First-principles data

Compound  Space group  System  Theory  Remark  Result
monoclinic HfO2  P21/c  Fe on Hf's site, net spin 5 μB at charge -1 and 4 μB at charge -2  HISS  such values missed their lab check  FWHM at 0 K of the luminescence from electron capture by a centre of charge -1 0.58 eV
wurtzite GaN  P63mc  Si on N's site, net spin 1 μB at charge +2 and 2 μB at charge +1, in a metastable form at charge +1  DD-r2SCAN  it has rearranged away from the named sites; one charge is never the lowest (negative U); the same atoms are lower as another defect; such values missed their lab check  FWHM at 0 K of the luminescence from hole capture by a centre of charge +1 0.36 eV
4H-silicon carbide  -  Ni at the Si position, on the hexagonal site of Si, net spin 1 μB at charge +1 and 2 μB at charge 0  DD-r2SCAN  such values missed their lab check  FWHM at 0 K of the luminescence from electron capture by a centre of charge +1 0.36 eV
β-silicon nitride  P6_3/m, #176  Au at the Si position, net spin 1 μB at charge -2 and 0 μB at charge -3  HISS  such values missed their lab check  FWHM at 0 K of the luminescence from electron capture by a centre of charge -2 0.41 eV; FWHM at 0 K of the luminescence from hole capture by a centre of charge -3 0.44 eV